DFT results

According to LAK on r²SCAN geometries, a Ga atom (bonded to 4 O at 1.82 to 1.88 Å) (the higher in coupling of 2 such) in amorphous ternary oxide containing gallium and zinc in a mole ratio of 1 to 1 (quenched structure 3, no defects) (remark: such values missed their lab check; a learned potential made the glass) has a ⁷¹Ga NMR quadrupolar coupling parameter C_Q of 13.7 MHz.
At the HSE06 on r²SCAN geometries level, a Ga atom (bonded to 4 O; 2.84 Å from the defect) at an O vacancy (charge +2; the missing O was bonded to 2 Ga and 2 Zn; nearest metals Ga at 2.0 Å, Zn at 2.4 Å, Ga at 2.8 Å, Zn at 2.9 Å and Zn at 3.3 Å) in amorphous 1:4:1 indium-gallium-zinc oxide (remark: such values missed their lab check; a learned potential made the glass) shows a ⁷¹Ga NMR quadrupolar coupling parameter C_Q of 28.6 MHz.
At the LAK on r²SCAN geometries level, a Ga atom (bonded to 4 O; to 5 O without the defect; 3.48 Å from the defect) at an O vacancy (charge +2; the missing O was bonded to 1 In and 2 Ga; nearest metals Ga at 2.1 Å, Ga at 2.3 Å, In at 2.4 Å, Ga at 3.1 Å and Ga at 3.2 Å) in amorphous ternary oxide containing indium and gallium in a mole ratio of 1 to 5 (remark: such values missed their lab check; a learned potential made the glass; includes a lasting rearrangement of the glass) shows a ⁷¹Ga NMR quadrupolar coupling parameter C_Q of 33.9 MHz.
At the r2SCAN level, a Ga atom (bonded to 5 O; 3.51 Å from the defect) at interstitial H (charge +1; as a hydroxyl; nearest metals Ga at 2.4 Å, Ga at 2.5 Å, Ga at 2.7 Å, Ga at 3.0 Å and Ga at 3.5 Å) in am-Ga<sub>2</sub>O<sub>3</sub> (remark: such values missed their lab check; a learned potential made the glass; includes a lasting rearrangement of the glass) shows a ⁷¹Ga NMR quadrupolar coupling parameter C_Q of 21.5 MHz and an asymmetry parameter of the nuclear quadrupole interaction of 0.73.
At the HSE06 on r²SCAN geometries level, a Ga atom (bonded to 4 O; 3.83 Å from the defect) at interstitial H (charge +1; as a hydroxyl; nearest metals Ga at 2.3 Å, Ga at 2.4 Å, Ga at 2.6 Å, Zn at 2.6 Å and Ga at 3.1 Å) in amorphous ternary oxide containing gallium and zinc in a mole ratio of 5 to 1 (remark: such values missed their lab check; a learned potential made the glass) shows a ⁷¹Ga NMR quadrupolar coupling parameter C_Q of -11.1 MHz.
According to LAK on r²SCAN geometries, a Ga atom (with a share of the trapped electrons; neighbours O at 1.86, 1.98 and 1.99 Å; nearest metal Zn at 2.36 Å; 3.17 Å from the defect) at interstitial H (charge -1; as a hydroxyl; nearest metals Zn at 2.2 Å, Ga at 2.2 Å, In at 2.7 Å, Zn at 2.8 Å and Ga at 3.1 Å) in amorphous 1:2:1 indium-gallium-zinc oxide (remark: such values missed their lab check; a learned potential made the glass; metals trap two of the electrons, and in HSE06 such forms are almost never as stable as charge +1) has a ⁷¹Ga NMR quadrupolar coupling parameter C_Q of -29.1 MHz and an asymmetry parameter of the nuclear quadrupole interaction of 0.74.